Simulation summary

When an unsupported r-HfO₂(111) film (R3, 5 cation layers) (indexed on a 5.1 × 5.1 × 5.1 Å cell, 1×2 cell, with 1 × (O²⁻ added on the positive face and O²⁻ taken off on the negative face) per 88 Å² cell, faces named by its polarization as cut) is calculated with one-shot HSE06 on r2SCAN+rVV10 orbitals and geometries (remark: not checked against measurements), the energy of the parent bulk crystal relative to the bulk monoclinic (P21/c) phase is 211.0 meV per cation.